First-principles data

Within DFT-PBEsol, S segregated at the Σ5 (310)[001] symmetric tilt grain boundary in fcc Ag (one segregated atom for every 1.07 nm² of boundary) (remark: the same calculation in r2SCAN missed its lab check) is found to have a solute binding energy at the most stable site relative to a substitutional site in bulk Ag, negative if bound of -0.59 eV.